Computed values

With HSE06, we obtain for a Nb–vacancy defect pair (Nb_Zr–v_O) in monoclinic zirconia [P21/c, no. 14] (charge -2, spin 1/2, on the O site with 4 Zr at a mean 2.21 Å, about C1 symmetry, nucleus: Nb with 6 O at 2.07 to 2.36 Å, part of the defect and with the most spin) (remark: transition-metal guests' couplings missed their lab check; the orbital term is left out, and may be large) an anisotropic hyperfine constant b of ⁹³Nb (A∥ = a + 2b) of -64.8 MHz.